Formula & Symmetry & Functional & Computed electronic band gap [eV] \\
\hline
Cs3AuO & R3c & r2SCAN+rVV10 & 0.41 \\